| Formula | Symmetry | Case | Method | Remark | Result | measured |
|---|---|---|---|---|---|---|
| trigonal IrMnLiO$_6$ | P312, #149 | (11-20)-oriented surface, 5.0 Å film | r2SCAN+rVV10 | - | E$_{vac}$ − E$_{CBM}$ 6.20 eV | - |
| Ta4SnC2As | P-6m2 | W substituting for Ta (site 1 of 2), 1 in 16 | HSE | - | ΔE$_{sub}$ 1.76 eV | - |
| trigonal Al$_2$Ga$_3$InN$_6$ | P31m, #157 | - | HSE | - | heat of formation -0.76 eV atom⁻¹ | - |
| orthorhombic GaHg$_2$AgSe$_2$S$_2$ | Fmm2, #42 | - | DFT-LDA | doubtful: it includes the strain energy of another functional's geometry | heat of formation -0.34 eV atom⁻¹ | - |
| B1 calcium selenide | - | - | MS2 | - | volume per atom 26.2 Å³ per atom | - |
| orthorhombic Au$_5$Pd$_2$Mg | Pbam, #55 | - | r²SCAN | - | unit-cell edge length a 5.740 Å; lattice constant b 11.48 Å; length of lattice vector c 4.048 Å | - |
| monoclinic BiY$_6$Se$_5$ | C2/m, #12 | - | r²SCAN | - | volume per atom 25.2 Å³ per atom | - |
| rhombohedral InHf$_4$Te$_8$ | R-3m, #166 | neutral In vacancy ($\mathrm{V_{In}}$), 52-atom cell | SCAN+rVV10 | - | average DOS within approximately ±0.4 eV of the Fermi level 0.312 states/eV per atom | - |
| Sc6As2Se3S | C2 | - | BEEF-vdW | - | volume per atom 20.4 Å³ per atom | - |
| CsCl-type barium telluride | - | substitutional Br on the Te site ($\mathrm{Br_{Te}}$), 1 in 16 | HSE | - | calculated maximum gap around the Fermi energy 1.464 eV; calculated occupied-unoccupied gap 0.000 eV | - |
| triclinic Mo$_{13}$V$_2$ | P-1, #2 | (001)-oriented surface, 12.7 Å film | HSE | doubtful: it includes the strain energy of another functional's geometry | surface formation energy 3.61 J m-2 | - |
| tetragonal Bi$_2$InSr | P4/mmm, #123 | neutral Sr-on-In antisite ($\mathrm{Sr_{In}}$), 32-atom cell | r²SCAN | - | average DOS within approximately ±0.4 eV of the Fermi level 0.427 states/eV per atom | - |
| Zn2SeTe | Cm | (010) surface, 10.4 Å film | HSE | - | calculated direct band gap 2.619 eV | bulk ZnSe0.5Te0.5 (alloy, F-43m): band gap = 2.12 eV |
| Rh2Al5 | P63/mmc | Ag substituting for Rh (9-fold site), 1 in 8 | mTASK | - | average DOS within approximately ±0.4 eV of the Fermi level 0.218 states/eV per atom | - |
| TiNiGeSi | Pmn21 | (100) surface, 7.7 Å film | MS1 | doubtful: it includes the strain energy of another functional's geometry | surface formation energy 1.31 J m-2 | - |
| ZrTi4 | I4/m | (110) surface, 13.9 Å film | MS-B86bl | doubtful: it includes the strain energy of another functional's geometry | surface formation energy 1.96 J m-2 | - |